First-principles data

formula	system	theory	remark	thermochemical threshold energy at 0 K [eV]
gas-phase ion-pair formation e⁻ + CuCp(C2Me2) → Cu(C2Me2)⁺ + Cp⁻ + e⁻	C2Me2: 2-butyne	ωB97M-V//ωB97X-D3(BJ)	not checked against measurements	7.35
reaction FeO(OH)2(g) + e⁻ → Fe(OH)2⁻(g) + O(g)	-	ωB97M-V//ωB97X-D3(BJ)	not checked against measurements; unsure, as CCSD(T) disagrees	1.41
gas-phase dissociative electron attachment e⁻ + InHMeCl → InHCl + CH3⁻	-	ωB97M-V//ωB97X-D3(BJ)	not checked against measurements	2.68
gas-phase dissociative ionization e⁻ + SrMe2 → SrMe⁺ + CH3 + 2 e⁻	-	ωB97M-V//ωB97X-D3(BJ)	not checked against measurements	7.16
the gas-phase dissociative ionization e⁻ + SnH2(NH3) → SnH2 + NH3⁺ + 2 e⁻	-	r²SCAN-D4//ωB97X-D3(BJ)	not checked against measurements	10.82
dissociative ionization channel Fe(allyl)(g) + e⁻ → Fe⁺(g) + allyl(g) + 2 e⁻	-	PBE0-D3(BJ)//ωB97X-D3(BJ)	not checked against measurements; a ground state's spin is unsure	9.10
the gas-phase dissociative ionization e⁻ + Ge(CH2SiMe3)Cl3 → Ge(CH2SiMe3)Cl2 + Cl⁺ + 2 e⁻	-	B2GP-PLYP-D3(BJ)//ωB97X-D3(BJ)	not checked against measurements	16.86
gas-phase dissociative ionization e⁻ + BCl2(NEtMe) → BCl2 + NEtMe⁺ (rearranged) + 2 e⁻	-	B2GP-PLYP-D3(BJ)//ωB97X-D3(BJ)	not checked against measurements	10.49